formula & space group & system & method & remark & isotropic component of the ⁹¹Zr hyperfine tensor [MHz] \\
\hline
monoclinic ZrO2 & - & Ta_Zr-Ga_Zr, charge +1, spin 1/2, about C1 symmetry, nucleus: Zr with 7 O at 2.04 to 2.27 Å, 2.27 Å from the atom with the most spin & DD-PBE0 on HSE06 geometries & a lower, rearranged state exists; the isotropic part is numerically unsure by about 3 MHz; the isotropic part lacks core polarization & 8.99 \\
hafnium zirconium oxide (HfZrO4) & Pc & V_O-Al_Zr, polar orthorhombic phase, Hf and Zr in alternate (001) planes, charge 0, spin 1/2, on the O site with 2 Hf and 2 Zr at a mean 2.19 Å, about C1 symmetry, nucleus: Zr with 6 O at 2.04 to 2.24 Å, with the most spin & HSE & hardly checked against measurements for such a metal; much of the isotropic part may be the PAW potential's error; the isotropic part is numerically unsure by about 3 MHz; the orbital term is left out, and may be large; the isotropic part lacks core polarization & -84.8 \\